Simulation summary

amorphous Zr2Al2O7, one Ne atom, at one cell's bottleneck, in a ring of 4 Al, 1 Zr and 5 O atoms, centred 1.46 Å from the nearest atom of the undisturbed glass, closest contact Ne to O 2.18 Å by r²SCAN on r²SCAN+rVV10 geometries (remark: not checked against measurements; a learned potential made the glass; bonds of the glass change) -> activation energy of permeability (peak of the lowest-barrier path across the glass, gas-phase reference) 2.89 eV, activation energy for diffusion, from the most stable site to the top of the easiest path through the glass 2.46 eV
N vacancy near the interface of SiO2 on Si3N4 (model 2), 2.2 Å into the amorphous Si3N4 from interface 2, at a site bonded to 3 Si by HISS (remark: one site in one model; a metastable level in HSE06; the same calculation in HSE06 missed its lab check) -> ε(+1/0) − E_VBM, a-Si3N4 3.66 eV, ε(0/-1) − E_VBM, a-Si3N4 3.24 eV
α-cristobalite SiO2(101) with 4.9 single silanols per nm², Ni atom (in CHNiO2; bonded to 2 O and C, and to 2 O of the surface) of the adsorbed product of the step O-Ni(C5H5)* + HCOOH → O-Ni(O2CH)* + CpH (earlier: NiCp2 binds at O-H and loses Cp as CpH), coverage 0.61 per nm² by r²SCAN on r²SCAN+rVV10 geometries (remark: the product may have lower forms) -> Ni Bader charge (ground state) 1.24 e, spin magnetic moment localised on the nickel site in the ground state (GS) 1.66 Bohr magnetons
surface-fluorinated (-111)-oriented monoclinic HfO2 (fluorine areal density 18.3 nm⁻²), O atom (bonded to C, and to Hf of the surface) of intact adsorbed CoCp(CO)2, coverage 0.76 per nm² by HSE06 ΔSCF on r²SCAN+rVV10 geometries (remark: its lab check passed, but had no case like this; the surface is metastable, as it has a lower form; a bond of the surface opens) -> O 1s core-level binding energy (CLBE, from the surface's pre-adsorption vacuum level, aligned to one measured peak) 539.62 eV, O 1s core-level shift with respect to the substrate line 1.67 eV
cyclo[CCCH2CHCCHCH2CH]* + O* → cyclo[CCCHCH2CHCCHCH]* + OH* on Pt(111) by RPBE//rev-vdW-DF2 -> Ea relative to separately adsorbed reactants 1.54 eV
Al3Sc in Pm-3m, L12 structure, under a constant hydrostatic pressure of 4 GPa, in tension along [100], other stresses relaxed, stress and strain counted from the hydrostatic state by RPBE (remark: past the first instability in r2SCAN) -> σ_true at 45% tensile strain 19.6 GPa, σ_true at 47.5% tensile strain 19.5 GPa
2H-AlN, substitutional potassium impurity at the aluminum site, charge -1, spin 1/2, about Cs symmetry, nucleus: Al with 4 N at 1.88 to 1.90 Å, 3.2 Å from the atom with the most spin, mean of 2 alike by PBEsol on HSE06 geometries -> ²⁷Al quadrupolar coupling constant 2.15 MHz, local spin population from Voronoi analysis 0.000 electrons
the gas-phase dissociative electron attachment e⁻ + BMe2(CH2SiMe3) → BMe2⁻ + CH2SiMe3 by CCSD(T)//ωB97X-D3(BJ) (remark: not checked against measurements) -> thermodynamic threshold (T = 0 K) 4.34 eV
amorphous In-Ga-Zn oxide (In:Ga:Zn = 3:1:1), O atom (neighbours Zn at 1.89 Å (which has 4 O), In at 2.19 Å (6 O), In at 2.21 Å (5 O), In at 2.27 Å (5 O); 3.0 Å from the defect) at an O vacancy (charge 0; the missing O was bonded to 3 In and 1 Zn; nearest metals In at 2.0 Å, In at 2.1 Å, Zn at 2.5 Å, In at 2.7 Å and Zn at 2.9 Å) by DFT-r2SCAN (remark: such values missed their lab check; a learned potential made the glass; it may ionize in a larger cell; the sign means little, as η is near 1) -> C_Q(¹⁷O) 1.88 MHz, quadrupole asymmetry parameter η 0.99
oxidation of the Ge-Si bond of Ge(OH)3-SiH3, a molecular model of SiGe, by CH₃C(O)OOH with HF in aqueous solution, 3 further explicit waters, etchant at 1 mol/L, its parts already together, multistep oxidation by ωB97M-V/C-PCM//B3LYP-D4 (remark: this method missed its lab check; the change with temperature is unreliable; ωB97M-V's barriers for Ge and SiGe are far above those from measured etch rates) -> log10 k (Eyring, per bond, k in s⁻¹, 80 °C, 1 M preassociated etchant) 0.9
amorphous In2O3, O atom (bonded to 3 In; 3.96 Å from the defect) at interstitial H (charge -1; as H on metal; nearest metals In at 1.9 Å, In at 2.0 Å, In at 2.9 Å, In at 3.3 Å and In at 3.4 Å) by DFT-r2SCAN (remark: not checked against measurements; a learned potential made the glass; the structure isn't a minimum in HSE06; usually not the lowest form at this charge; without the cell's charged background, about 0.2 eV higher per unit of positive charge; with the core hole its sign may differ) -> O 1s binding energy shift in the initial-state approximation, relative to the O mean in the pristine film -0.34 eV, initial-state ΔBE(O 1s) vs. the same atom without the defect -0.13 eV
IrSi in Pnma, dissolved La, rich limits set by the pure elements or spontaneous vacancies, ignoring other compounds by PBEsol on r²SCAN geometries (remark: the same calculation in r2SCAN missed its lab check; may not be converged with the cell's size; this route is in doubt) -> activation energy for Si-vacancy-mediated diffusion at equilibrium under Ir-rich conditions, referenced to the most stable site 1.88 eV, activation energy for Si-vacancy-mediated diffusion at equilibrium under Si-rich conditions, referenced to the most stable site 4.96 eV
cell of 16 TiO2 units in the α-PbO2 structure with 1 Ti exchanged for In and 1 O for Cl, lowest arrangement found, stress-free by DFT-PBEsol (remark: the same calculation in r2SCAN+rVV10 missed its lab check; the rutile cell can't hold a distortion that may lower it; these methods wrongly put other TiO2 phases below rutile; the α-PbO2-type cell's phonons weren't tested) -> total energy referenced to the rutile polymorph -3.1 meV per formula unit
Os2Al3 in I4/mmm, free-standing 0.36 nm thick (101) film, 6 atomic layers, both faces Al-terminated and cut 0.59 Å above the next Al layer, 300 K, current along [010] by RPBE on rescaled r²SCAN geometries (remark: not checked against measurements) -> Sharvin conductance per unit width 2.68 G₀/nm, ballistic conductance per unit cross-sectional area 0.563 ×10¹⁵ S/m², (G_bal/A)/(G_bal/A)_bulk 1.05, conductivity relative to bulk at the same constant relaxation time 0.592
Zn2SiO4 with an amorphous structure, reaction Zn-O + HF → Zn-F + H-O of one molecule with one Zn-O bond, at one 2.09 Å bond picked as typical, with the attacked Zn bonded to 4 O, and the leaving O to 1 Si and 3 Zn at angles of 89°, 104° and 121° to the bond by r²SCAN+rVV10 (remark: a learned potential made the glass; other bonds change too; the molecule falls apart with no barrier) -> ZPVE contribution to the reaction energy ΔEr (w.r.t. the gas-phase reactant and guest-free glass) 0.08 eV
monoclinic ZrO2, complex formed by a substitutional tantalum impurity at the zirconium site and a substitutional scandium impurity at the zirconium site, in its lowest form at each charge by DFT-HSE06 (remark: the supercell may bias an open shell's anisotropy; its two charges lie on unlike sites or axes; not checked against measurements) -> thermodynamic transition level ε(+1/0) relative to the valence band maximum at a hydrostatic volumetric strain of -1.5% 0.424 eV, thermodynamic transition level ε(+1/0) relative to the valence band maximum at a hydrostatic volumetric strain of +1.5% 0.416 eV, (+1/0) charge transition level above the VBM at -2% biaxial strain in the (001) plane 0.442 eV, (+1/0) charge transition level above the VBM at +2% biaxial strain in the (001) plane 0.426 eV, defect level E(+1/0) − Ev, uniaxially stressed along [100] to -1% strain 0.428 eV, defect level E(+1/0) − Ev, uniaxially stressed along [100] to +1% strain 0.400 eV
Ni2Al3 in P-3m1, S trapped at a vacancy of Ni, S next to 7 Al by RPBE on rescaled r²SCAN geometries (remark: not checked against measurements; the lowest interstitial has a host atom off its site, which may take a high barrier to reach; in the undisturbed crystal it would dissolve less, bind to vacancies more strongly and perhaps move faster) -> ZPE-uncorrected E_bind(S_i–vacancy) with attraction taken as positive 1.23 eV, energy released when the vacancy captures an interstitial S atom (positive if exothermic, with r²SCAN zero-point correction) 1.23 eV
4H-SiC in P6_3mc, complex formed by a substitutional magnesium impurity at the silicon site and a substitutional germanium impurity at the silicon site, on the hexagonal site of Si and the quasi-cubic site of Si, net spin 1 μB at charge -1 and 0 μB at charge -2 by DD-r²SCAN (remark: the pair isn't bound at some charges; such values missed their lab check) -> classical (Franck-Condon) emission energy for radiative electron capture at charge -1 1.71 eV, vertical electron photoionization energy of the defect in charge state -2 2.49 eV, vertical transition energy for radiative hole capture, initial charge state -2 1.01 eV, vertical photoionization energy for hole emission from charge state -1 1.79 eV
(110)-oriented CuCl surface, ligand transfer Cl* + Si(CH3)3(NMe2) → NMe2* + SiCl(CH3)3, which hands NMe2 to a top Cu atom (originally bonded to 3 Cl), 1.60 nm² cell by r²SCAN+rVV10 (remark: this method missed its lab check on barriers; other bonds change too; the product has a lower form; the whole slab distorted, so it may not be the real surface) -> overall barrier height with desorption, max(Ej − Ei) for state j after state i 2.28 eV
wurtzite ZnO in P63mc, Cu on Zn's site next to a vacancy of Zn, net spin 3 μB at charge 0 and 2 μB at charge -1 by DD-r²SCAN -> E(0/−1) - E_VBM 1.27 eV, E_CBM - E(0/−1) 2.08 eV
(111) face of bare nickel, ordered monolayer of the thiol C12H26S (R-SH → RS* + ½ H2, R = dodecyl), 5.5 molecules per nm², 2 per cell by r²SCAN+rVV10 on rev-vdW-DF2 geometries (remark: not checked against measurements) -> work function of the bare surface 5.02 eV
Cu(iPr-amd) adsorbed on Al-terminated θ-CuAl2(001) precovered with 16.4 H per nm², 1.83 nm² cell, iPr-amd: N,N'-diisopropylacetamidinate by RPBE//rev-vdW-DF2 (remark: the same calculation in rev-vdW-DF2 missed its lab check on clean surfaces; the surface itself rearranges; the layer rearranges into a higher form than its reference, and a lower one may exist; may include a further rebuilding of the surface) -> adsorption energy (negative values indicate binding) -2.35 eV, weakening of adsorption relative to the clean surface (positive if weaker) 0.52 eV
rutile (TiO2), substitutional yttrium impurity at the titanium site, net spin 1 μB at charge 0 and 0 μB at charge -1 by DFT-HSE06 (remark: depends on the cell's size; such barriers missed their lab check, and real ones can be far lower) -> classical electron trapping barrier from configuration-coordinate potential energy curves, defect charge 0 before capture 0.65 eV
amorphous indium gallium oxide with an atomic In:Ga ratio of 1:1, Ga atom (bonded to 5 O; 2.59 Å from the defect) at interstitial H (charge -1; as a hydroxyl; nearest metals Ga at 2.6 Å, In at 2.7 Å, In at 2.9 Å, In at 2.9 Å and Ga at 2.9 Å) by HSE06 on r²SCAN geometries (remark: such values missed their lab check; a learned potential made the glass; metals trap two of the electrons, and in HSE06 such forms are almost never as stable as charge +1) -> C_Q(⁷¹Ga) -9.9 MHz